{"formula": "clean C54-TiSi2(001)", "case": "full inhibitor layer of trimethoxy(propyl)silane (bound by Si(nPr)(OMe)3 → SiC5H13O2* + CH3O*), 1.57 nm² slab cell, inhibitor loading 1.3 molecules/nm²", "xc": "optB88-vdW//r²SCAN+rVV10", "remark": "r2SCAN+rVV10 missed its lab check on layers' densities and losses; sensitive to the site; the slab has a lower form", "mean reaction energy per molecule [eV]": -2.80, "reaction energy of putting back the most weakly held molecule [eV]": -2.87}
{"formula": "a-In–Ga–Zn–O with cation ratio In:Ga:Zn = 2:1:1", "case": "Ga atom (with a share of the trapped electrons; neighbours O at 1.82, 1.85 and 1.89 Å; nearest metal In at 2.89 Å; 1.63 Å from the defect) at an O vacancy (charge 0; the missing O was bonded to 2 In and 1 Ga; nearest metals Ga at 1.6 Å, In at 1.7 Å, In at 2.2 Å, Zn at 3.8 Å and In at 3.9 Å)", "xc": "LAK ΔSCF on r²SCAN geometries", "remark": "not checked against measurements; a learned potential made the glass", "core-level Ga 2p binding-energy shift (relative to its element's mean in the defect-free film) [eV]": -0.07}
{"formula": "Al7 B1 N8", "sg": "Cm, monoclinic", "case": "Zr replacing B, chemically ordered alloy", "xc": "HSE06 hybrid DFT", "remark": "less sure for a partly filled d or f shell; the host's gap may be too narrow; this method missed its lab check", "transition level above valence band (+1/0) [eV]": 4.08, "transition level below conduction band (+1/0) [eV]": 0.97}
{"formula": "peroxide defect formed by hole self-trapping (charge state +2) in amorphous In-Ga-Zn-O (In:Ga:Zn = 1:1:2)", "case": "on atoms within a few Å of an O site at the top of the valence band, originally bonded to Ga at 1.82 Å, Zn at 1.90 Å, Zn at 2.03 Å, Zn at 2.22 Å, Fermi level at the conduction band minimum, against the perfect film", "xc": "HISS", "remark": "a learned potential made the glass; not checked against measurements, and a related check on crystals missed; one site in one model", "formation energy (charge +2) [eV]": 4.58}
{"formula": "V_O in amorphous In-Ga-O (In:Ga = 1:1 at. ratio)", "case": "180-atom supercell, sample 7", "xc": "HSE06 (relaxed in HSE06)", "remark": "a learned potential made the glass; not checked against measurements; the RPA puts such levels lower in energy; corrected for the glass's own relaxation", "transition level below conduction band (+2/0, between each charge's most stable site) [eV]": -0.12}
{"formula": "Pt3 Ta1", "sg": "Pmmn, orthorhombic", "case": "r²SCAN geometry, a < c < b setting", "xc": "DFT (PBEsol)", "product ρλ of resistivity and mean free path (constant mean free path, along a) [×10⁻¹⁶ Ω m²]": 12.9, "product ρλ of resistivity and mean free path (constant mean free path, along b) [×10⁻¹⁶ Ω m²]": 12.5, "product ρλ of resistivity and mean free path (constant mean free path, along c) [×10⁻¹⁶ Ω m²]": 28.5, "product ρλ of resistivity and mean free path (constant mean free path, from the conductivity's mean over directions) [×10⁻¹⁶ Ω m²]": 15.6}
{"formula": "H-covered Si(111) with one adatom bound to each topmost Si", "case": "etch step (*Si)GeH2Cl + HCl(g) → *SiH + GeH2Cl2(g) (HCl breaking the last Ge-Si back bond), 1.15 nm² surface cell", "xc": "HSE06-D3(BJ)//r²SCAN+rVV10 with a CCSD(T) cluster correction", "remark": "r2SCAN+rVV10 missed its lab check on barriers", "activation barrier (from the adsorbed state) [eV]": 2.12, "transition-state energy (relative to the separated reactants) [eV]": 1.88, "reverse barrier (from the adsorbed products) [eV]": 2.21}
{"formula": "aqueous Si–N bond cleavage in Si(NH2)2F-NHSiH3 (Si3N4 cluster model) by H2O with the assistance of H3PO4", "case": "with 3 extra explicit water molecules and 1 M etchant, via an associative route", "xc": "ωB97M-V/SMD//B3LYP-D4", "remark": "this method missed its lab check", "electronic energy of the third intermediate relative to the separated reactants (adduct) [kJ/mol]": -144.2, "electronic energy of the fourth transition state relative to the separated reactants (2 H transfers) [kJ/mol]": -131.0, "electronic energy of the fourth intermediate relative to the separated reactants (adduct) [kJ/mol]": -151.5, "electronic energy of the fifth transition state relative to the separated reactants (Si-O breaks) [kJ/mol]": -96.4, "electronic energy of the fifth intermediate relative to the separated reactants (adduct) [kJ/mol]": -145.0, "electronic energy of the sixth transition state relative to the separated reactants (Si-O forms) [kJ/mol]": -101.7}
{"formula": "oxygen vacancy occupied by one hydrogen atom in amorphous InGaZnO4 (quench rate 3 K/ps)", "case": "total charge +1, r(H–Ga) = 1.61 Å, r(H–In) = 1.99 Å, r(H···O) = 2.52 Å to the nearest O", "xc": "r2SCAN meta-GGA", "remark": "a learned potential made the glass; this method's wavenumbers just missed their lab check", "highest harmonic wavenumber of H [cm-1]": 1805, "Bader charge of H [e]": -0.47}
{"formula": "charge-compensated Gd-doped tetragonal HfO2 (P42/nmc) with Gd on 6.25% of cation sites and vacancies on 1.56% of O sites", "case": "on a (001) polar-phase template at -1% epitaxial strain, in its own energetically favored orientation, one Hf30Gd2O63 quasirandom configuration", "xc": "r²SCAN+rVV10", "remark": "this method missed its lab check; the tetragonal cell is distorted, and is tetragonal only on average; functionals disagree widely; the atoms moved further after the cell was relaxed, which leaves some stress", "mean static permittivity (at fixed strain)": 39.0, "static permittivity normal to the film (at fixed strain, with its fourfold axis in the film's plane)": 50.1, "lowest principal static permittivity (at fixed strain)": 20.6, "middle principal static permittivity (at fixed strain)": 37.4, "highest principal static permittivity (at fixed strain)": 58.9}
{"formula": "Ru1 Si1", "sg": "Pm-3m, cubic", "case": "oxygen trapped by the silicon vacancy", "xc": "PBEsol on rescaled r²SCAN geometries", "remark": "not checked against measurements", "log10 of the vacancies per host atom needed to trap half of the O (100 °C)": -13.3, "log10 of the vacancies per host atom needed to trap half of the O (400 °C)": -7.5, "log10 of the vacancies per host atom needed to trap half of the O (800 °C)": -4.7}
{"formula": "zinc-blende GaP", "sg": "F-43m", "case": "interstitial Ga, charge 0, spin 1/2, about Cs symmetry, nucleus: P with 4 Ga at 2.36 to 2.38 Å, 3.45 Å from the atom with the most spin, mean of 2 alike", "xc": "DD-PBE0 on HSE06 geometries", "remark": "this charge is never the stable one; the state is in doubt", "net spin on the atom (in its Voronoi cell) [electrons]": 0.019}
{"formula": "β-SiC", "case": "carbon divacancy (Vac_C–Vac_C), 3C polytype, charge +1, spin 1/2, about Cs symmetry, nucleus: C with 4 Si at 1.87 to 2.02 Å, 3.43 Å from the atom with the most spin, mean of 2 alike", "xc": "DD-PBE0 on HSE06 geometries", "isotropic ¹³C hyperfine coupling a [MHz]": 37.9, "axial ¹³C hyperfine coupling b (A∥ = a + 2b) [MHz]": 4.48, "net spin on the atom (in its Voronoi cell) [electrons]": 0.047}
{"formula": "gas-phase dissociative ionization e⁻ + BMeI → BI⁺ + CH3 + 2 e⁻", "xc": "r²SCAN-D4//ωB97X-D3(BJ)", "remark": "not checked against measurements", "thermochemical threshold energy at 0 K [eV]": 12.08}
{"formula": "aqueous conversion of [VO2(C4H4O6)(H2O)]⁻ (distorted trigonal bipyramidal, singlet, ligand bound by 1 alcohol O and 1 carboxyl O, protonated at alcohol O and carboxyl O) to [VO(C4H4O6)(OH)2]⁻ (trigonal bipyramidal, singlet, ligand bound by 1 alcohol O and 1 carboxyl O, protonated at alcohol O and carboxyl O)", "case": "balanced by liquid water; ligand, in any protonation state: L-tartrate", "xc": "PBE0-D3(BJ)/SMD//B3LYP-D4 with no outer waters", "remark": "not checked against measurements", "standard Gibbs energy change at 25 °C [kJ/mol]": -3.3}
{"formula": "amorphous indium zinc oxide (5:1 In:Zn) with one O replaced by F", "xc": "r2SCAN meta-GGA", "remark": "a learned potential made the glass; not checked against measurements; the sites that gave a value needn't be typical", "standard deviation over sites of the reaction energy of filling the O vacancy (from ½F2, charge +2 when empty and +1 when filled, Fermi level at the conduction band minimum) [eV]": 0.50, "standard deviation over sites of the reaction energy of filling the O vacancy (from ½F2, charge 0 when empty and +1 when filled, Fermi level at the conduction band minimum) [eV]": 0.70}
{"formula": "(Ca, Sn)-codoped w-GaN with Ca on 25% and Sn on 25% of cation sites", "case": "stress-free, Ga24Ca12Sn12N48 SQS supercell, one configuration, monodomain", "xc": "r2SCAN meta-GGA", "remark": "not checked against measurements; the gap is narrow, which makes responses unsure", "elastic constant C11 [GPa]": 216, "elastic constant C12 [GPa]": 105, "elastic constant C13 [GPa]": 94, "elastic constant C33 [GPa]": 212, "elastic constant C44 [GPa]": 59}
{"formula": "breaking of the Si-N bond in a cluster model of SiCN, Si(NH2)3-NHSi(CH3)3, on reaction with F⁻ in the aqueous phase", "case": "with 3 extra explicit water molecules and 1 M etchant, via an associative route", "xc": "r²SCAN-D4/SMD//B3LYP-D4", "remark": "this method missed its lab check", "Gibbs energy of the product complex relative to the separated reactants (25 °C) [kJ/mol]": 2.1}
{"formula": "silicon dangling bond with two silicon back bonds and one oxygen back bond near the interface of lanthanum-doped HfO2 on SiO2/Si(001)", "case": "0.4 Å into the Si from interface 4, the lower (001) face of Si against SiO2, total charge 0, reaction: Si• + H2 → Si-H + H", "xc": "HSE06 hybrid DFT", "remark": "one path at one site in one model; the released atom ends up bonded, not free; this method missed its lab check", "energy of the initial state relative to the neutral dangling bond alone and H2 in the gas [eV]": 0.00, "energy of the transition state relative to the neutral dangling bond alone and H2 in the gas [eV]": 1.05, "energy of the final state relative to the neutral dangling bond alone and H2 in the gas [eV]": -0.52, "reaction energy from separated reactants to separated products [eV]": 0.88}
{"formula": "intermediate of the gas-phase silylation Rh(C2H4)2(acac) + Si2H6 → Rh(C2H4)2(SiH3) + SiH3OC(CH3)(CHC(CH3)(O))", "case": "singlet, whose only reacting bonds are the old Rh-O and the new Rh-Si; acac: acetylacetonate", "xc": "ωB97X-D3(BJ)", "entropy at 298 K and 1 bar relative to the separated reactants [J/(mol K)]": -161.4, "Rh-Si distance (additional bond between the two reactants) [Å]": 2.33, "Rh-Si Mayer bond order (additional bond between the two reactants)": 0.84, "total Hirshfeld charge on the first reactant's atoms [e]": 0.23}
{"formula": "OH-covered wurtzite CoO(0001) (5.7 bridging OH/nm²) as a model for the native oxide on Co", "case": "reaction O-H* + Ru(EtCp)2 → O-Ru(EtCp)* + EtCpH (Ru(EtCp)2 = bis(ethylcyclopentadienyl)ruthenium) at a full inhibitor layer of aniline (bound by aniline + OH* → C6H6N* + H2O; 3.6 per nm²), surface cell area 1.40 nm², p = 10 Pa", "xc": "transition-state theory on r²SCAN+rVV10", "remark": "not checked against measurements; a higher saddle may lie on the way; an unconfirmed saddle; other bonds change too; with estimated vibrations", "log10 of the net rate per site in s⁻¹, ignoring competing reactions (150 °C)": -30.3, "log10 of the net rate per site in s⁻¹, ignoring competing reactions (250 °C)": -24.7, "log10 of the net rate per site in s⁻¹, ignoring competing reactions (350 °C)": -20.9}
{"formula": "the gas-phase reaction AsMe2(OMe) → AsMe2 + OMe", "xc": "r²SCAN-D4//PBE0-D3(BJ)", "remark": "not checked against measurements", "bond dissociation enthalpy at 298 K [kJ/mol]": 276.3}
{"formula": "amorphous Ga-Zn oxide (Ga:Zn = 1:5)", "case": "O atom (bonded to 4 Zn at 1.92 to 1.95 Å), defect-free, quenched sample 2", "xc": "r2SCAN meta-GGA", "remark": "such values missed their lab check; a learned potential made the glass", "quadrupole coupling C_Q of ¹⁷O [MHz]": 2.29, "field-gradient asymmetry η": 0.79}
{"formula": "the gas-phase dissociative ionization e⁻ + RuF3(NH2) → RuF3⁺ + NH2 + 2 e⁻", "xc": "PBE0-D3(BJ)//ωB97X-D3(BJ)", "remark": "not checked against measurements; a ground state's spin is unsure", "thermochemical threshold energy at 0 K [eV]": 13.09}